Calculated properties

Formula	Space group	System	Theory	Remark	Chromium–carbon distance for the 4 closest carbon neighbors [Å]	Cr–C stretching force constant for the 4 nearest C neighbors [eV/Å²]
3C-SiC	F-43m	Cr on Si's site, charge +2	HSE	from a small supercell, whose images affect the defect strongly	1.84	13.3